DFT results

PtCu2 (I4_1/amd, no. 141), (001) facet, 5.6 Å thin film; HSE12s; calculated band-gap energy: 0.00 eV
Ru5Pt2 (Immm, no. 71), (010) facet, 5.7 Å thin film; DFT-HSE06; calculated band-gap energy: 0.00 eV
TaNbNi (Fmmm, no. 69), (110) facet, 8.4 Å thin film; HSE12s; calculated band-gap energy: 0.00 eV
In2GaP2As (I-4m2), (100) surface, 4.1 Å film; DFT-PBEsol; calculated band-gap energy: 1.17 eV
TiZr8 (P6/mmm, no. 191); AM05; calculated band-gap energy: 0.00 eV
PtSTe (Cm, no. 8); DFT (LDA); calculated band-gap energy: 0.00 eV
ScPd7Ge2 (I4/mmm, no. 139), (100) facet, 4.0 Å thin film; DFT-PBEsol; calculated band-gap energy: 0.00 eV
CsCuS (Cmcm, no. 63), (100) facet, 7.9 Å thin film; DFT-r2SCAN; calculated band-gap energy: 0.53 eV
CuCNSe (R3m); HISS+SOC; calculated band-gap energy: 3.48 eV
BaCuSb (P6_3/mmc, no. 194), (11-20) facet, 9.1 Å thin film; DFT-HSE06; calculated band-gap energy: 1.29 eV
LaSc2Rh9 (C2/m, no. 12), (100) facet, 12.6 Å thin film; DFT-r2SCAN; calculated band-gap energy: 0.00 eV
BaSr2Bi2 (P-3m1, no. 164); DFT-HSE06; calculated band-gap energy: 0.90 eV
Hf4Fe (I4/m); PBEsol+DMFT; calculated band-gap energy: 0.00 eV
Cs2SiH6 (P-3m1, no. 164), (11-20) facet, 5.7 Å thin film; DFT-r2SCAN; calculated band-gap energy: 2.20 eV
InGa4P3NSb (Cm, no. 8); DFT-r2SCAN (remark: doubtful: the gap is so narrow that the bands may be crossed or inverted); calculated band-gap energy: 0.08 eV
Co3NiO8 (R-3m, no. 166); DFT-HSE06 (remark: doubtful); calculated band-gap energy: 2.29 eV
Ag2HgGeS2Te2 (Fmm2, no. 42), (110) facet, 9.0 Å thin film; DFT-HSE06 (remark: doubtful: the cells may differ in a second way, such as a distortion that only some of them made, so their differences needn't come from the stated change); calculated band-gap energy: 1.74 eV
Zr2PtGe2 (P4/mbm), (100) surface, 6.5 Å film; DFT-HSE06; calculated band-gap energy: 0.54 eV
CsRbTe3 (Cmc21); vdW-DF-cx; calculated band-gap energy: 0.49 eV
Hf4TiN5 (I4/m), (100) surface, 10.6 Å film; DFT-HSE06; calculated band-gap energy: 0.00 eV
Ni2CuAl2 (P3m1), (11-20) surface, 4.0 Å film; DFT-HSE06; calculated band-gap energy: 0.00 eV
Sr2AgAl (P21/m), (010) surface, 9.3 Å film; DFT-HSE06; calculated band-gap energy: 0.00 eV
LiCaBi (Pnma); DFT-HSE06; calculated band-gap energy: 1.07 eV
CdAl4As4S (Cm); DFT-PBEsol; calculated band-gap energy: 1.44 eV